HSE06 run on hexagonal La2O3 (P-3m1), C on La's site, net spin 1 μB at charge 0 and 0 μB at charge -1, in a metastable form at charge 0 (remark: it has rearranged away from the named sites; one charge is never the lowest (negative U); one vibration describes it poorly; the host also self-traps holes; such barriers missed their lab check, and real ones can be far lower) finished: classical capture barrier from the configuration-coordinate curves (hole capture at charge -1) = 0.16 eV, Marcus capture barrier (hole capture at charge -1) = 0.07 eV
r²SCAN run on β-Ga2O3 (C2/m), S on O's site next to interstitial H, on the O site with 3 Ga neighbours at a mean 1.91 Å, net spin 1 μB at charge +2 and 0 μB at charge +1 (remark: one charge is never the lowest (negative U); the pair isn't bound at some charges; such barriers missed their lab check, and real ones can be far lower) finished: classical capture barrier from the configuration-coordinate curves (electron capture at charge +2) = 1.10 eV